DFT results

Within RPBE//rev-vdW-DF2, MoO2Cl2 adsorbed on Mo(110) precovered with 14.3 Zn per nm² (1.12 nm² cell) (remark: the same calculation in rev-vdW-DF2 missed its lab check on clean surfaces; it may split as it lands) is found to have a change in adsorbate binding energy from the clean surface (positive = weakened, negative = strengthened) of 2.91 eV.

NH₂NH adsorbed on the MeCp-precovered Ir(111) surface (1.9 MeCp/nm²) (lateral cell area: 1.61 nm²) was studied in r2SCAN+rVV10//rev-vdW-DF2 (remark: the same calculation in rev-vdW-DF2 missed its lab check on clean surfaces; the clean surface's cell may differ in width), where its change in adsorbate binding energy from the clean surface (positive = weakened, negative = strengthened) equals 0.53 eV.

Within rev-vdW-DF2, MoCl5 adsorbed on Si-terminated Mo3Si(110) precovered with 5.2 I per nm² (1.35 nm² cell) (remark: this method missed its lab check on clean surfaces; an adsorbed state may be short-lived; it may split as it lands; it binds differently on the clean surface) is found to have a change in adsorbate binding energy from the clean surface (positive = weakened, negative = strengthened) of 1.99 eV.

HCOO(ads) on PhEt/Ru(0001) (PhEt coverage 1.3 nm⁻²) (1.59 nm² cell, PhEt: ethylbenzene) was studied in RPBE//rev-vdW-DF2 (remark: the same calculation in rev-vdW-DF2 missed its lab check on clean surfaces; the clean surface's cell may differ in width), where its change in adsorbate binding energy from the clean surface (positive = weakened, negative = strengthened) equals 0.01 eV.

Rh(C2H4)2(acac) adsorbed on Rh(111) precovered with 15.9 Si per nm² (1.57 nm² cell, acac: acetylacetonate) was studied in RPBE//rev-vdW-DF2 (remark: the same calculation in rev-vdW-DF2 missed its lab check on clean surfaces; it may split as it lands; it binds differently on the clean surface), where its change in adsorbate binding energy from the clean surface (positive = weakened, negative = strengthened) equals 0.03 eV.

Within rev-vdW-DF2, Al(CH₃)₃ coadsorbed with a pre-existing Cp adlayer (3.7 per nm²) on Al/Ni-terminated NiAl(110) (lateral cell area: 1.64 nm²) (remark: this method missed its lab check on clean surfaces; it may split as it lands; the clean surface's cell may differ in width; it binds differently on the clean surface) is found to have a change in adsorbate binding energy from the clean surface (positive = weakened, negative = strengthened) of 0.22 eV.

Within optB88-vdW//rev-vdW-DF2, Al(dmap) adsorbed on Al-terminated θ-CuAl2(001) precovered with 2.7 dmap per nm² (1.83 nm² cell, dmap: 1-dimethylamino-2-propoxide) (remark: the same calculation in rev-vdW-DF2 missed its lab check on clean surfaces; the surface itself rearranges; the search may have missed a lower arrangement of the layer; the clean surface's cell may differ in width; it binds differently on the clean surface) is found to have a change in adsorbate binding energy from the clean surface (positive = weakened, negative = strengthened) of 1.84 eV.